DFT results

Ge2H2Cl4 (space group P21/c) was studied in HSE06+D3, where its mean distance between the Ge site and its first-shell neighbors equals 1.518 angstrom.